Computed values

the reaction Al(EtCp)(CH3)2* → Al(EtCp)(CH3)* + CH3* on Al/Ir-terminated IrAl(110)
functional: harmonic transition-state theory on rev-vdW-DF2
remark: this method missed its lab check on barriers
log10 of the forward rate constant in s⁻¹ (200 °C): 10.1
log10 of the forward rate constant in s⁻¹ (300 °C): 10.6
log10 of the forward rate constant in s⁻¹ (400 °C): 11.0
log10 of the backward rate constant in s⁻¹ (300 °C, per site at unit coverages): 6.5
log10 of the reaction probability per collision from the gas (300 °C): 0.0

the reaction SiH2N(CH3)2* → SiHN(CH3)2* + H* on Si-terminated TiSi(210) (axes b < c < a)
functional: harmonic transition-state theory on rev-vdW-DF2
remark: this method missed its lab check on barriers
log10 of the forward rate constant in s⁻¹ (200 °C): 10.6
log10 of the forward rate constant in s⁻¹ (300 °C): 11.1
log10 of the forward rate constant in s⁻¹ (400 °C): 11.4
log10 of the backward rate constant in s⁻¹ (300 °C, per site at unit coverages): 11.4

surface decomposition of SiH3Cl* to SiH3* + Cl* on the Si termination of Mo3Si(110)
functional: harmonic transition-state theory on r²SCAN+rVV10//rev-vdW-DF2
remark: the same calculation in rev-vdW-DF2 missed its lab check on barriers
log10 of the forward rate constant in s⁻¹ (200 °C): 10.2
log10 of the forward rate constant in s⁻¹ (300 °C): 10.6
log10 of the forward rate constant in s⁻¹ (400 °C): 10.9
log10 of the backward rate constant in s⁻¹ (300 °C, per site at unit coverages): 10.9
log10 of the reaction probability per collision from the gas (300 °C): 0.0

Langmuir–Hinshelwood step cyclo[C(CHCH2)CHCHCHCH](a) + O(a) → cyclo[C(CHCH)CHCHCHCH](a) + OH(a) over Mo(110)
functional: harmonic transition-state theory on RPBE//rev-vdW-DF2
log10 of the forward rate constant in s⁻¹ (200 °C, per site at unit coverages): -0.7
log10 of the forward rate constant in s⁻¹ (300 °C, per site at unit coverages): 1.7
log10 of the forward rate constant in s⁻¹ (400 °C, per site at unit coverages): 3.3
log10 of the backward rate constant in s⁻¹ (300 °C, per site at unit coverages): 8.1

CCCC(ads) → CCC(ads) + C(ads) on θ-CuAl2(001) with Al termination
functional: harmonic transition-state theory on RPBE//rev-vdW-DF2
remark: a much lower path may exist
log10 of the forward rate constant in s⁻¹ (200 °C): -3.0
log10 of the forward rate constant in s⁻¹ (300 °C): -0.2
log10 of the forward rate constant in s⁻¹ (400 °C): 1.8

decomposition of chemisorbed or physisorbed CCHCHCHC to surface-bound CCHCHCC and H on Al/Sc-terminated Al3Sc(111)
functional: harmonic transition-state theory on rev-vdW-DF2
remark: this method missed its lab check on barriers; a much lower path may exist
log10 of the forward rate constant in s⁻¹ (200 °C): 1.9
log10 of the forward rate constant in s⁻¹ (300 °C): 3.8
log10 of the forward rate constant in s⁻¹ (400 °C): 5.2
log10 of the backward rate constant in s⁻¹ (300 °C, per site at unit coverages): 5.9

the reaction Al(N(CH3)2)2* + TaF5* → Al(N(CH3)2)2F* + TaF4* on Al-terminated Al3Ta(110)
functional: harmonic transition-state theory on rev-vdW-DF2
remark: this method missed its lab check on barriers
log10 of the forward rate constant in s⁻¹ (200 °C, per site at unit coverages): 11.4
log10 of the forward rate constant in s⁻¹ (300 °C, per site at unit coverages): 11.6
log10 of the forward rate constant in s⁻¹ (400 °C, per site at unit coverages): 11.7
log10 of the backward rate constant in s⁻¹ (300 °C, per site at unit coverages): 3.8

the reaction SiCl3CH3* → CH3* + SiCl3* on Si-terminated PtSi(011) (axes b < a < c)
functional: harmonic transition-state theory on optB88-vdW//rev-vdW-DF2
remark: the same calculation in rev-vdW-DF2 missed its lab check on barriers
log10 of the forward rate constant in s⁻¹ (200 °C): -5.9
log10 of the forward rate constant in s⁻¹ (300 °C): -2.8
log10 of the forward rate constant in s⁻¹ (400 °C): -0.5
log10 of the backward rate constant in s⁻¹ (300 °C, per site at unit coverages): -13.2
log10 of the reaction probability per collision from the gas (300 °C): -14.6

CH2C(C)C(CH3)CO* + O* → CHC(C)C(CH3)CO* + OH* step on the (10-15) surface of Ru
functional: harmonic transition-state theory on RPBE//rev-vdW-DF2
remark: the barrier may be far too high, as the path may not begin at the reactant's lowest pose
log10 of the forward rate constant in s⁻¹ (200 °C, per site at unit coverages): -10.5
log10 of the forward rate constant in s⁻¹ (300 °C, per site at unit coverages): -6.3
log10 of the forward rate constant in s⁻¹ (400 °C, per site at unit coverages): -3.3
log10 of the backward rate constant in s⁻¹ (300 °C, per site at unit coverages): -5.6

SiHF3* → SiHF2* + F* on the Si/Ti-terminated C54-TiSi2(131) surface (lattice parameters a < b < c)
functional: harmonic transition-state theory on RPBE//rev-vdW-DF2
remark: the barrier may be too low, as DFT didn't follow the whole path
log10 of the forward rate constant in s⁻¹ (200 °C): 12.1
log10 of the forward rate constant in s⁻¹ (300 °C): 12.1
log10 of the forward rate constant in s⁻¹ (400 °C): 12.2
log10 of the backward rate constant in s⁻¹ (300 °C, per site at unit coverages): 4.0
log10 of the reaction probability per collision from the gas (300 °C): -0.7

the reaction Mo((CH3)3CN)2(NH)* → Mo((CH3)3CN)2* + NH* on Mo/N-terminated β-Mo2N(001)
functional: harmonic transition-state theory on r²SCAN+rVV10//rev-vdW-DF2
remark: the same calculation in rev-vdW-DF2 missed its lab check on barriers
log10 of the forward rate constant in s⁻¹ (200 °C): 0.6
log10 of the forward rate constant in s⁻¹ (300 °C): 2.8
log10 of the forward rate constant in s⁻¹ (400 °C): 4.4

surface decomposition of SiI2CH3* to SiICH3* + I* on the Si termination of NbSi2(10-12)
functional: harmonic transition-state theory on RPBE//rev-vdW-DF2
log10 of the forward rate constant in s⁻¹ (200 °C): 11.3
log10 of the forward rate constant in s⁻¹ (300 °C): 11.6
log10 of the forward rate constant in s⁻¹ (400 °C): 11.7
log10 of the backward rate constant in s⁻¹ (300 °C, per site at unit coverages): 7.4

IrH(ad) → Ir(ad) + H(ad) on IrSi(011) (Si termination, b < a < c)
functional: harmonic transition-state theory on optB88-vdW//rev-vdW-DF2
remark: the same calculation in rev-vdW-DF2 missed its lab check on barriers
log10 of the forward rate constant in s⁻¹ (200 °C): 5.8
log10 of the forward rate constant in s⁻¹ (300 °C): 7.1
log10 of the forward rate constant in s⁻¹ (400 °C): 7.9
log10 of the backward rate constant in s⁻¹ (300 °C, per site at unit coverages): 9.1

dissociation step *RhCl(CO)2 → *RhCl(CO) + *CO on Si/Rh(111) with 9.9 Si atoms per nm² already on the surface, 1.01 nm² surface supercell
functional: harmonic transition-state theory on r²SCAN+rVV10//rev-vdW-DF2
remark: the same calculation in rev-vdW-DF2 missed its lab check on clean surfaces' barriers; a pose with a barely broken bond is lower; an adsorbed state may be short-lived; it may split as it lands; the slab's lower magnetic state isn't used; may be too fast, as any rise to the separated fragments isn't counted
log10 of the forward rate constant in s⁻¹ (200 °C): 8.7
log10 of the forward rate constant in s⁻¹ (300 °C): 9.7
log10 of the forward rate constant in s⁻¹ (400 °C): 10.4

elementary step *SiHCl3 → *SiCl3 + *H on tetragonal-phase MoSi2(110) with mixed Mo/Si termination
functional: harmonic transition-state theory on optB88-vdW//rev-vdW-DF2
remark: the same calculation in rev-vdW-DF2 missed its lab check on barriers; the saddle is mainly another motion than the bond's breaking
log10 of the forward rate constant in s⁻¹ (200 °C): 10.7
log10 of the forward rate constant in s⁻¹ (300 °C): 10.9
log10 of the forward rate constant in s⁻¹ (400 °C): 11.1
log10 of the backward rate constant in s⁻¹ (300 °C, per site at unit coverages): 10.2
log10 of the reaction probability per collision from the gas (300 °C): 0.0

reaction EtCpH* → (EtCp)* + H* on Si-terminated NiSi2(111), EtCpH: 1-ethylcyclopentadiene
functional: harmonic transition-state theory on r²SCAN+rVV10//rev-vdW-DF2
remark: the same calculation in rev-vdW-DF2 missed its lab check on barriers
log10 of the forward rate constant in s⁻¹ (200 °C): 4.0
log10 of the forward rate constant in s⁻¹ (300 °C): 5.8
log10 of the forward rate constant in s⁻¹ (400 °C): 7.1
log10 of the backward rate constant in s⁻¹ (300 °C, per site at unit coverages): 5.2
log10 of the reaction probability per collision from the gas (300 °C): -0.1

splitting of SiF(CH3)3* into co-products SiF(CH3)2* and CH3* on the (111) face of iridium
functional: harmonic transition-state theory on r²SCAN+rVV10//rev-vdW-DF2
remark: the same calculation in rev-vdW-DF2 missed its lab check on barriers
log10 of the forward rate constant in s⁻¹ (200 °C): 0.4
log10 of the forward rate constant in s⁻¹ (300 °C): 2.2
log10 of the forward rate constant in s⁻¹ (400 °C): 3.5
log10 of the backward rate constant in s⁻¹ (300 °C, per site at unit coverages): -5.9
log10 of the reaction probability per collision from the gas (300 °C): -8.4

AlCl* + H* -> Al* + HCl* on CoAl(110) (Al/Co termination)
functional: harmonic transition-state theory on optB88-vdW//rev-vdW-DF2
remark: the same calculation in rev-vdW-DF2 missed its lab check on barriers; no saddle was found on the path
log10 of the forward rate constant in s⁻¹ (200 °C, per site at unit coverages): -13.0
log10 of the forward rate constant in s⁻¹ (300 °C, per site at unit coverages): -8.2
log10 of the forward rate constant in s⁻¹ (400 °C, per site at unit coverages): -4.8

the reaction WO(OH)* → WO* + OH* on W(110)
functional: harmonic transition-state theory on RPBE//rev-vdW-DF2
log10 of the forward rate constant in s⁻¹ (200 °C): 1.2
log10 of the forward rate constant in s⁻¹ (300 °C): 3.2
log10 of the forward rate constant in s⁻¹ (400 °C): 4.7
log10 of the backward rate constant in s⁻¹ (300 °C, per site at unit coverages): 10.9

SiHBr_ads → SiBr_ads + H_ads on silicon-terminated tetragonal WSi2(112)
functional: harmonic transition-state theory on rev-vdW-DF2
remark: this method missed its lab check on barriers; the surface itself rearranges; the barrier may be too low, as DFT didn't follow the whole path
log10 of the forward rate constant in s⁻¹ (200 °C): 7.1
log10 of the forward rate constant in s⁻¹ (300 °C): 8.1
log10 of the forward rate constant in s⁻¹ (400 °C): 8.9

the reaction MoF6* + Si* → MoF5* + SiF* on Si-terminated Mo5Si3(110)
functional: harmonic transition-state theory on r²SCAN+rVV10//rev-vdW-DF2
remark: the same calculation in rev-vdW-DF2 missed its lab check on barriers; the saddle is only one stage's, and another may be higher; DFT didn't follow the whole path
log10 of the forward rate constant in s⁻¹ (200 °C, per site at unit coverages): 2.8
log10 of the forward rate constant in s⁻¹ (300 °C, per site at unit coverages): 4.7
log10 of the forward rate constant in s⁻¹ (400 °C, per site at unit coverages): 6.0
log10 of the backward rate constant in s⁻¹ (300 °C, per site at unit coverages): -8.6

surface decomposition of SiH2* to SiH* + H* on the Si termination of CoSi2(111)
functional: harmonic transition-state theory on rev-vdW-DF2
remark: this method missed its lab check on barriers
log10 of the forward rate constant in s⁻¹ (200 °C): 3.8
log10 of the forward rate constant in s⁻¹ (300 °C): 5.4
log10 of the forward rate constant in s⁻¹ (400 °C): 6.5
log10 of the backward rate constant in s⁻¹ (300 °C, per site at unit coverages): 3.4

the reaction H2O* + O* → 2 OH* on Co(0001)
functional: harmonic transition-state theory on optB88-vdW//rev-vdW-DF2
remark: the same calculation in rev-vdW-DF2 missed its lab check on barriers; a lower minimum lies just before the saddle
log10 of the forward rate constant in s⁻¹ (200 °C, per site at unit coverages): 10.0
log10 of the forward rate constant in s⁻¹ (300 °C, per site at unit coverages): 10.4
log10 of the forward rate constant in s⁻¹ (400 °C, per site at unit coverages): 10.6

reaction Sc(acac)2* + H* → Sc(acac)* + Hacac* on Sc/Si-terminated ScSi(010) (axes c < a < b), Hacac: acetylacetone (enol), acac: acetylacetonate
functional: harmonic transition-state theory on r²SCAN+rVV10//rev-vdW-DF2
remark: the same calculation in rev-vdW-DF2 missed its lab check on barriers; the program warned about an electronic state; the saddle is only one stage's, and another may be higher; DFT didn't follow the whole path
log10 of the forward rate constant in s⁻¹ (200 °C, per site at unit coverages): -22.4
log10 of the forward rate constant in s⁻¹ (300 °C, per site at unit coverages): -16.2
log10 of the forward rate constant in s⁻¹ (400 °C, per site at unit coverages): -11.7
log10 of the backward rate constant in s⁻¹ (300 °C, per site at unit coverages): 7.9